- (101̄2)-oriented trigonal TiCo₃Ga₂ surface (P3̄m1, trigonal): r²SCAN γ_surf 2.2 J/m^2